Computed values

monoclinic vanadium copper oxide V4Cu5O12 in C2/c was studied in MACE-MPA-0 (machine-learned potential), where its volume per atom equals 10.9 Å^3/atom.
Within rVV10, CS2 in P42/mnm (remark: doubtful) is found to have a hole effective mass (harmonic mean over directions) of 1.016 m0.
corundum-type In2O3 in R-3c (uniaxial strain ∥ [1-100]: -4.5%) was studied in hybrid DFT (HSE06), where its mean transverse strain ε_trans equals 1.656 %.
Within HSE06+D3(BJ), monoclinic strontium bismuth oxide SrBi2O4 in C2/m (under an applied pressure of 1 GPa) is found to have a calculated band-gap energy of 3.61 eV.
hexagonal Ca-Au-Ni compound CaAu3Ni2 in P6/mmm was studied in DFT (PBEsol), where its isotropic aggregate V_S equals 2.120 km/s and its elastic Debye temperature θ_D equals 272.6 K.
Within hybrid DFT (HSE06), orthorhombic As1 B8 P6 Sb1 in Amm2 (uniaxial strain ∥ [001]: -1.2%) is found to have a volume per atom of 12.4 Å^3/atom.
Within HSEsol, hexagonal vanadium carbide VC in P63/mmc (starting from the NiAs-type structure) is found to have a calculated band-gap energy of 0.00 eV. When VC (NaCl type, Fm-3m) is measured, the band gap is 0 eV (a metal, no gap).
Within DFT (r2SCAN), trigonal ordered Cs0.5Rb0.5HgSb0.5P0.5 in P-3m1 is found to have a volume per atom of 35.5 Å^3/atom.